Computed values

Cu_Al defect 4.9 Å beneath the Al/Sc-terminated (111) surface of Al3Sc by rev-vdW-DF2 (remark: this method missed its lab check on pure metals) => substitution energy (Cu taken from solid Cu, Al returned to solid Al) 0.30 eV
layered hexagonal Al0.67Sc0.33N doped with 12.5 cat% Y, held flat, 0 GPa, Al26Sc16Y6N48 quasirandom supercell, single configuration by DFT-LDA (remark: not checked against measurements) => lattice constant a 3.487 Å, lattice constant c 4.365 Å
amorphous InGaZnO4 of low density (5.24 g/cm³), O atom (bonded to 1 In, 2 Ga and 1 Zn at 1.81 to 2.63 Å), defect-free, quenched sample 1 by LAK on r2SCAN geometries (remark: such values missed their lab check; a learned potential made the glass; the sign means little, as η is near 1) => quadrupole coupling C_Q of ¹⁷O 2.80 MHz
wurtzite-type AlN with indium substituted on 16.7% of the cation sites, (0001) film, -3% biaxial strain, one Al40In8N48 SQS by GGA-PBEsol (remark: not checked against measurements) => lattice constant a 3.083 Å, lattice constant c 5.202 Å
Ge(111) surface covered with adsorbed hydrogen, reaction BCl3(g) + H* → BCl2* + HCl(g) (exchange with a surface group; the two bonds swap partners) at a surface Ge atom, 1.25 nm² surface cell by HSE06-D3(BJ)//r2SCAN+rVV10 (remark: not checked against measurements) => activation barrier (from the adsorbed state) 1.39 eV, transition-state energy (relative to the separated reactants) 1.04 eV, reverse barrier (from the adsorbed products) 0.85 eV, overall barrier (largest rise from any state to a later one, desorption included) 1.39 eV
reaction RuCp2* + O* → Ru(cyclo[CCHCHCHCH])(Cp)* + OH* on Ru(10-15) by harmonic transition-state theory on r2SCAN+rVV10//rev-vdW-DF2 (remark: the same calculation in rev-vdW-DF2 missed its lab check on barriers) => log10 of the backward rate constant in s⁻¹ (300 °C, per site at unit coverages) -2.0
Si(111), with one H on each top Si atom, etch step (*Si)3SiH + H2O(g) → (*Si)3Si(OH) + H2(g) (H2O replacing H), 1.15 nm² cell by transition-state theory on HSE06-D3(BJ)//r2SCAN+rVV10 (remark: r2SCAN+rVV10 missed its lab check on barriers) => log10 of the rate of crossing the barrier in s⁻¹ (from the gas at 1 Torr, per free site, 25 °C) -21.2, log10 of the rate of crossing the barrier in s⁻¹ (from the gas at 1 Torr, per free site, 250 °C) -11.0, log10 of the rate of crossing the barrier in s⁻¹ (from the gas at 1 Torr, per free site, 600 °C) -5.4, log10 of the rate constant of crossing the barrier in s⁻¹ (from the adsorbed state, 25 °C) -14.8
reaction RhCp(CO)2* → RhCp(CO)* + CO* on Rh(211) by optB88-vdW//rev-vdW-DF2 (remark: the same calculation in rev-vdW-DF2 missed its lab check; a bond is so stretched that an adsorbate may be little more than its pieces; a lower path, on which other bonds change too, may exist; the barrier may be far too high, as the path may not begin at the reactant's lowest pose; it probably has a faster way to split) => activation barrier from the adsorbed reactant 0.72 eV
the aqueous oxidation of the Ge-Ge bond of Ge(GeH3)F2-GeH3 (a cluster model of germanium) by peracetic acid, 3 further explicit waters, etchant at 1 mol/L, multistep oxidation by ωB97M-V/SMD//B3LYP-D4 (remark: this method missed its lab check; ωB97M-V's barriers for Ge and SiGe are far above those from measured etch rates) => gas-phase electronic part of the Gibbs energy barrier at 25 °C 61.0 kJ/mol, continuum solvation part of the Gibbs energy barrier at 25 °C -5.4 kJ/mol, zero-point part of the Gibbs energy barrier at 25 °C 2.1 kJ/mol, thermal enthalpy part of the Gibbs energy barrier at 25 °C -0.1 kJ/mol, entropic (-TΔS) part of the Gibbs energy barrier at 25 °C 54.9 kJ/mol
amorphous mixed oxide of indium, gallium and zinc in the atomic proportions 2:1:2, O atom (bonded to 1 In, 1 Ga and 1 Zn; to 2 In, 1 Ga and 1 Zn without the defect; 3.06 Å from the defect) at an O vacancy (charge +2; the missing O was bonded to 2 In, 1 Ga and 1 Zn; nearest metals Zn at 2.0 Å, Ga at 2.4 Å, In at 2.4 Å, In at 2.4 Å and Zn at 3.2 Å) by LAK on r2SCAN geometries (remark: such values missed their lab check; a learned potential made the glass; includes a lasting rearrangement of the glass) => quadrupole coupling C_Q of ¹⁷O 2.70 MHz
ligand-exchange intermediate for HfCl4(g) + BH3(g) → HfHCl3(g) + BH2Cl(g), total spin 0, having both the existing and the new bonds by ωB97X-D3(BJ) => B-Cl distance (bond that the reaction forms) 1.93 Å, B-Cl Mayer bond order (bond that the reaction forms) 0.79
Si2N2O (amorphous), reaction Si-O + H2 → Si-H + H-O of one molecule with one Si-O bond, attack at Si bearing 3 O and 1 N, leaving O attached to 2 Si with a bond angle of 89°, at one 1.68 Å bond selected for a low-energy product by transition-state theory on r2SCAN+rVV10 (remark: not checked against measurements; a learned potential made the glass; may be several orders of magnitude too high; no tunnelling or back reaction) => log10 of the rate constant in s⁻¹ (once the molecule is beside the bond, 25 °C) -21.0, log10 of the rate per bond in s⁻¹ (in equilibrium with the gas at 1 bar, 25 °C) -33.6
one H atom captured in an O vacancy in a-InGaZnO_x (In:Ga:Zn = 4:1:1), defect charge -1, three In–H bonds of 1.98, 2.01 and 2.12 Å, nearest O at 2.39 Å from H by r²SCAN (remark: a learned potential made the glass; this method's wavenumbers just missed their lab check) => highest harmonic wavenumber of H 1242 cm-1, Bader charge of H -0.51 e
gas-phase ion-pair formation e⁻ + Ti(NMe2)(OH)2 → Ti(NMe2)(OH)⁺ + OH⁻ + e⁻ by r2SCAN-D4//ωB97X-D3(BJ) (remark: not checked against measurements) => thermochemical threshold energy at 0 K 9.79 eV
the Σ25 (710)[001] symmetric tilt grain boundary in bcc Ta by RPBE (remark: the same calculation in r2SCAN missed its lab check) => grain boundary energy 1.090 J/m²
clean (-111) surface of monoclinic ZrO2, ordered monolayer of the sulfonic acid C18H38O3S (R-SO3H → RSO3* + H*, R = octadecyl, H* on a surface anion), grafting density 4.51 molecules/nm², 2 per simulation cell by optB88-vdW on rev-vdW-DF2 geometries (remark: this kind of calculation missed its lab check; such changes were mostly too negative) => change in work function on coating (the step in the vacuum level, with no band bending) -0.39 eV